First-principles data

La in place of Hf paired with a vacancy of O at the 180° domain wall on (100) in polar orthorhombic (Pca21) HfO2, with the tetragonal pattern kept and the polar layers in register, charge +1, defect at (0, 0, 0) and (0.25, -0.25, 0.25) of the non-polar parent's cell, 3-fold O site, one defect per 51 Å² of wall; HSE06 on r²SCAN+rVV10 geometries (remark: not checked against measurements; the defect changes its form as the wall passes; the defect's form is only metastable; uncorrected for its images' field, which can attract the wall); abs(ΔE) between the two domains 0.425 eV
free pair of neutral boron and gold atoms, lowest electronic state found, classical scattering, repulsive part of the potential, vs. center-of-mass energy; scalar-relativistic PBE0 (remark: not checked against measurements); diffusion cross section at 100 eV 2.60 Å²; diffusion cross section at 300 eV 1.56 Å²; diffusion cross section at 1000 eV 0.757 Å²; diffusion cross section at 3000 eV 0.344 Å²
one Ti atom on free-standing monolayer 1T-PtSe2 with one Se vacancy in the upper face; r²SCAN+rVV10 (remark: this method missed its lab check; a lower state that displaces an atom of the sheet isn't counted); maximum binding energy over all sites, relative to the free atom (positive = bound) 6.21 eV; E_f at the lowest-energy site (μ_Ti = bulk Ti) -1.33 eV
Zn(OH)2 → Zn(OH) + OH (gas phase); CCSD(T)//ωB97X-D3(BJ) (remark: not checked against measurements); bond dissociation energy (BDE) at 0 K 4.35 eV
freestanding anatase-phase (I41/amd) TiO2 nanosheet with (100) faces and 8 cation layers, 2×1 cell, with 2 × (O replaced by 2 F) on each face per 72 Å² cell; LDA on r²SCAN+rVV10 geometries (remark: not checked against measurements); surface formation energy (mean of both faces, relative to the crystal and free HF and H2O at 0 K) 0.1 J m-2; ΔE per O → 2 F exchange vs. the bare slab (HF in, H2O out, negative if favorable) -1.703 eV; absolute difference in E_vac between the top and bottom surfaces 0.00 eV
Q³ α-cristobalite SiO2(101) surface (4.9 SiOH nm⁻²), band of the bend of OH bonded to Si (mixed with the motion of the slab's own bonds; Si-O stretch of OH bonded to Si; 8 modes per cell), in-plane cell area of 1.6 nm²; r²SCAN+rVV10 (remark: not checked against measurements); out-of-plane IR intensity per cell 760 km/mol
Ca-doped monoclinic HfO2 (P21/c) with Ca on 9.38% of cation sites and charge-compensating vacancies on 4.69% of O sites, zero stress, one Hf29Ca3O61 special quasirandom structure (SQS); DFT (r2SCAN) (remark: not checked against measurements); average high-frequency dielectric constant ε∞ 4.35
vacuum-separated Hf0.5Zr0.5O2 (011) slab containing 8 cation planes and constructed from the non-centrosymmetric orthorhombic structure (space group Pca2_1), polar axis c, Hf and Zr in alternate planes, with 1 × (O replaced by N on the positive face and O replaced by F on the negative face) per 37 Å² cell; r²SCAN+rVV10 (remark: not checked against measurements); surface stress component parallel to the 5.25 Å lattice vector (positive = tensile) -0.34 N/m; surface stress ⊥ 5.25 Å cell edge (+ tensile, − compressive) 3.98 N/m; absolute in-plane shear surface stress parallel to the 5.25 Å cell edge 0.30 N/m
OH-terminated amorphous HfO2 (6.7 OH nm⁻²), HfI4 adsorbed on a full inhibitor layer of butanethiol (bound by BuSH + OH* → C4H9S* + H2O; 3.3 per nm²), A = 1.19 nm² per cell; rev-vdW-DF2//r²SCAN+rVV10 (remark: not checked against measurements; includes a rearrangement of the surface; one patch of a glass that a learned potential made); adsorption energy of the intact molecule, negative when bound -0.96 eV
reaction Rh(C2H4)2(acac)* → Rh(CH3C(O)CHC(CH2)O)(C2H4)2* + H* on Rh(111) precovered with 23.5 B per nm², 1.57 nm² cell, acac: acetylacetonate; harmonic transition-state theory on r²SCAN+rVV10//rev-vdW-DF2 (remark: the same calculation in rev-vdW-DF2 missed its lab check on clean surfaces' barriers; the surface itself rearranges; the layer rearranges into a lower form than its reference; the layer has a lower arrangement that the search missed; the search may have missed a lower arrangement of the layer; the slab's lower magnetic state isn't used); log10 kb (s⁻¹ per site, unit coverages) at 300 °C -15.1
12.5 cat.% Y + 6.25 cat.% Ce co-doped tetragonal Hf0.5Zr0.5O2 (P42/nmc) with compensating O vacancies on 3.12% of O sites, zero stress, one Hf13Zr13Y4Ce2O62 special quasirandom structure (SQS); DFT (PBEsol) (remark: the same calculation in r2SCAN+rVV10 missed its lab check; the tetragonal cell is distorted, and is tetragonal only on average; nearer to cubic than to tetragonal); εr^S (static, mean) 29.2; smallest principal static relative permittivity, strain-clamped 27.4; intermediate principal component of the static permittivity tensor (clamped) 29.1; greatest principal value of the static relative permittivity tensor at zero strain change 31.2
Ta [Im-3m], freestanding [111]-oriented nanowire, 0.57 nm in diameter,, 4-atom repeat unit; DFT (r2SCAN); proportion of bulk bonds up to 3.44 Å long missing from the unrelaxed as-cut structure 50 %; ratio of undercoordinated to total atoms Nuc/N_tot for the ideal bulk truncation 100 %
alpha-Ti [P63/mmc], Ag on Ti's site next to a vacancy of Ti, in the lowest form on its migration path; DFT (r2SCAN) (remark: a rival form or path lies close; the same calculation in PBEsol missed its lab check); defect relaxation volume -5.7 Å3
the reaction cyclo[CH2CH2CH2CH2CH]* → cyclo[CH2CH2CH2CHCH]* + H* on Si-terminated TaSi2(10-12); RPBE//rev-vdW-DF2; transition-state energy relative to the adsorbed reactant 1.17 eV
HgIn [R-3m]; DFT (PBEsol); a_hex 3.603 Å; c-axis length of the hexagonal unit cell 13.104 Å
the aqueous cleavage of the Si-Si bond of SiH2(OH)-SiH2OH (a cluster model of silicon) by HF, 3 further explicit waters, etchant at 1 mol/L, associative path; LC-ωPBE-D3(BJ)/SMD//B3LYP-D4 (remark: this method missed its lab check); largest free energy barrier at 25 °C measured from the reactants or any preceding minimum 86.2 kJ/mol; decadic logarithm of the Eyring–Polanyi rate per bond in s⁻¹ at 25 °C with etchant at 1 mol dm⁻³ -2.3